First-principles data

Within PBE, InAl<sub>2</sub>Sb<sub>3</sub> in No. 156 is found to have an a-axis lattice constant of 4.500 Å, a c-axis length of 11.02 Å, a ρ<sub>calc</sub> of 4.591 g/cm³ and a mean nearest-neighbour distance of 2.720 Å.
Within PBEsol, alpha-AlF3 in R-3c (+3% biaxial strain in the (0001) plane, other dimensions held) is found to have an energy relative to the unstrained structure of 3.617 meV/atom.
As measured, InSb (F-43m) has a formation enthalpy of -30.5 kJ/mol, or -0.158 eV/atom (zincblende, 300 K). InSb (indium monoantimonide) was studied in r²SCAN, where its formation energy per atom equals -0.25 eV atom⁻¹.
Within r²SCAN, B2 AlPd in Pm-3m (+1.6% uniaxial strain along [110]) is found to have a DOS within ~0.2 eV of E<sub>F</sub> of 0.299 states/eV per atom.